At the r2SCAN level, V4AuGeC2 (space group P-6m2, no. 187) shows an E_form of -0.5 eV/atom.
At the r2SCAN+rVV10 level, C10H8O8Zn (space group C2/c, no. 15) shows a ⟨V_Bader⟩(Zn) of 10.9 Å^3, a ⟨V_Bader⟩(H) of 3.7 Å^3, a ⟨V_Bader⟩(C) of 8.7 Å^3 and a ⟨V_Bader⟩(O) of 15.8 Å^3.
According to r2SCAN+rVV10, Cd3BeSe4 (space group P-43m, no. 215) has an avg. Bader charge (Cd) of 0.80 e, an avg. Bader charge (Be) of 1.64 e and an avg. Bader charge (Se) of -1.01 e.
According to r2SCAN, CaMnCoP2 (space group I-4m2, no. 119) has an imaginary part of the interband dielectric function at 0.5 eV of 34, an imaginary part of the interband dielectric function at 0.75 eV of 25, an imaginary part of the interband dielectric function at 1 eV of 20, an imaginary part of the interband dielectric function at 1.25 eV of 17, an imaginary part of the interband dielectric function at 1.5 eV of 17 and an imaginary part of the interband dielectric function at 2 eV of 15.
According to r2SCAN, ScHf3Co4 (space group Pmmm) has a Sc magnetic moment of -0.25 μ_B.
At the r2SCAN level, HfAgZn11 (space group C2/m, no. 12) shows a distance between nearest zinc atoms of 2.50 angstrom, a closest Ag–Zn contact distance of 2.58 angstrom and a closest Hf–Zn contact distance of 3.04 angstrom.
At the r2SCAN level, Y4Ni2InGe4 (space group C2/m, no. 12) shows a plasma frequency ωp of 2.50 eV, a r.m.s. Fermi speed of 3.98 ×10⁵ m/s, a resistivity–mean free path product (ρλ) of 33.2 ×10⁻¹⁶ Ω m², a minimum unscreened plasma frequency of 2.08 eV, a ħω_p (max) of 2.91 eV and a resistivity × MFP along the best axis of 25.6 ×10⁻¹⁶ Ω m².
At the r2SCAN+rVV10 level, Sr2SbO2Te2 (space group C2/m, no. 12) shows a 5s orbital population per Te atom (occupied states) of 1.9, a band center ε_5s − EF of occupied Te states of -11.08 eV, a 5p orbital population per Te atom (occupied states) of 4.7 and a band center ε_5p − EF of occupied Te states of -2.42 eV.
According to r2SCAN, ZrPd2Au (space group I4/mmm, no. 139) has a CIELAB lightness of 78, a CIE 1976 a* coordinate of 0.00, a CIELAB yellow-blue coordinate b* of -1 and a chroma C* of 1.
At the r2SCAN level, TiCo5Ga2 (space group I4/mmm, no. 139) shows a DOS(EF) of 0.38 per eV per atom.
At the r2SCAN level, Pr4NS3Cl3 (space group P63mc) shows an in-plane (ab) electron effective mass of 4.2 m_e and an electron effective mass along c of 2.4 m_e.
According to r2SCAN, BaCa2Ag2 (space group Cmc21, no. 36) has a 5p orbital population per Ba atom (occupied states) of 6.0, a band center ε_5p − EF of occupied Ba states of -14.45 eV, a 4d orbital population per Ag atom (occupied states) of 9.9 and a band center ε_4d − EF of occupied Ag states of -5.02 eV.
At the r2SCAN level, YRh3Ge2 (space group P6/mmm, no. 191) shows a volume per atom of 17 A^3/atom.
At the r2SCAN level, LaBi6O4(PO4)4 (space group P-1) shows an elastic stiffness constant C45 of 1.7 GPa, an elastic stiffness constant C46 of 3.3 GPa and an elastic stiffness constant C56 of 1.5 GPa.
According to r2SCAN, Y2Ga3Al (space group Fmmm, no. 69) has a λ at the reflectance dip of 520 nm and a R at the reflectance dip of 42 %.
At the r2SCAN level, Ca6AuN3 (space group P21/m, no. 11) shows an E_form of -0.8 eV/atom.
At the r2SCAN level, Ca2Au5Zn5 (space group Pmmm, no. 47) shows an avg. Bader charge (Ca) of 1.45 e, an avg. Bader charge (Au) of -0.80 e and an avg. Bader charge (Zn) of 0.22 e.
At the r2SCAN+rVV10 level, Na2ICl (space group R-3m, no. 166) shows a calculated bandgap of 3.8 eV.
According to r2SCAN, Cs3CdH5 (space group I4/mcm, no. 140) has a hole eff. mass (ab plane) of 0.97 m_e and a c-axis hole mass mh,c of 0.85 m_e.
According to r2SCAN shifted to the HSE06 gap with spin–orbit coupling, Hf2CoIrBi2 (space group Pm, no. 6) has a static refractive index n(0) of 4.18, an ε∞ of 17.5, a 589 nm refractive index of 5.14, a zero-frequency electronic birefringence Δn(0) of 0.022, an optical birefringence at 589 nm of 0.089 and a direct absorption edge (α = 1 μm⁻¹) of 0.78 eV.
At the r2SCAN level, Ag2Au3Ga (space group C2/c, no. 15) shows an imaginary part of the interband dielectric function at 3 eV of 6.4 and an imaginary part of the interband dielectric function at 5 eV of 4.4.
At the r2SCAN level, Lu2Ta2O7 (space group Fd-3m, no. 227) shows an imaginary part of the interband dielectric function at 3 eV of 0.07 and an imaginary part of the interband dielectric function at 5 eV of 2.7.
According to r2SCAN, TaW4Ge2Si8 (space group I4/mmm, no. 139) has a ⟨V_Bader⟩(Ta) of 13.9 Å^3, a ⟨V_Bader⟩(W) of 15.4 Å^3, a ⟨V_Bader⟩(Ge) of 15.1 Å^3 and a ⟨V_Bader⟩(Si) of 12.9 Å^3.
According to r2SCAN, AgAu3Al2 (space group C2/m, no. 12) has a DOS at the Fermi level (SOC included) of 0.28 per eV per atom.